r2SCAN gives NbCoGe in Pnma, no. 62 (uniaxially strained by +0.75% along [001]) a unit-cell edge length a of 6.304 angstrom, a lattice parameter b of 3.715 angstrom, a c of 7.151 angstrom, a crystal density of 8.903 g cm⁻³, a ⟨d_NN⟩ of 2.441 angstrom and a shortest center-to-vertex distance in the Co coordination polyhedron of 2.335 angstrom.

WC predicts that HfCuPb in Pnma, no. 62 ((100) biaxial strain, ε = +1%) has a theoretical bandgap of 0.00 eV.

PBEsol predicts that ScZr4In in Cmmm, no. 65 has an elastic-constant Debye temperature T_D of 264.5 K.

PBEsol predicts that L12 TiPd3 (uniaxially strained by -1.2% along [111]) has a D(E) averaged from about 0.2 eV below to about 0.2 eV above E_F of 0.551 states/eV per atom, a mean magnitude of the group velocity on the Fermi surface of 2.099 10⁵ m/s, a strain energy per atom of 2.186 meV/atom and a uniaxial stress σ (positive in tension) of -3.948 GPa.

vdW-DF2 predicts that ZrRu2N in P4/nmm, no. 129 (constrained to the ZrNb2N lattice) has a net magnetization of 0.19 μB per atom.

SCAN predicts that ordered Ir2Mg0.5Zn0.5Al in I4/mmm, no. 139 has a theoretical bandgap of 0.00 eV.

PET-OMat-S (machine-learned potential) gives BiNi8CuSn2 in P3m1, no. 156 a formation energy of 0.00 eV per atom.

PBEsol gives BaCo2O3 in Cmmm, no. 65 an average volume per atom of 14.3 Å3/atom.

PET-OMat-S (machine-learned potential) gives CdSiAs2 in Amm2, no. 38 an aggregate shear-wave velocity V_S of 1.786 km/s and an elastic-constant Debye temperature T_D of 202.9 K.

PBEsol predicts that Cu2B2S3Se in Pc (-3% uniaxial strain along [100]) has an average volume per atom of 14.3 Å3/atom.

SevenNet-0 (machine-learned potential) gives Ag2AsF8 in C2/m, no. 12 (remark: doubtful: it includes the strain energy of another functional's geometry) a formation energy of -1.62 eV per atom.

rev-vdW-DF2 gives red oxygen (O) (pressure: 6 GPa) an electron effective mass m* of 1.16 m0.